{"formula": "Ir4Cd", "sg": "R-3m", "xc": "DFT-LDA", "DOS near E_F (about ±0.2 eV) [states/eV per atom]": 0.916}
{"formula": "Y2ScGaAlN5", "sg": "Cm", "xc": "PET-OMAD-S (machine-learned potential)", "mean atomic volume [Å³/atom]": 11.8}
{"formula": "In2PtLi", "sg": "Fm-3m, No. 225", "case": "neutral platinum-on-indium antisite defect (Pt_In), 32-atom cell, from the pure elements", "xc": "DFT (PBE)", "defect formation energy [eV]": -0.05}
{"formula": "SnSeS", "sg": "Imma", "case": "(110) surface, 10.6 Å film", "xc": "DFT (PBEsol)", "avg. NN distance r_NN [Å]": 2.566, "distance between the top and bottom atomic planes of the slab [Å]": 8.739, "min. internuclear distance [Å]": 2.477}